According to r²SCAN+rVV10, iPrOH adsorbed on hydroxylated monoclinic ZrO2(-111), with 4.5 bridging OH per nm² (non-dissociative adsorption, θ = 0.75 nm⁻²) (remark: a bond of the surface opens) has a shortest O_ads–Zr_surf bond distance of 2.24 Å, a shortest hydrogen bond (O-H···O), adsorbate H to acceptor of 1.46 Å, a maximum adsorption-induced O–H bond length change of 0.093 Å and a maximum adsorption-induced C–O bond length change of 0.011 Å.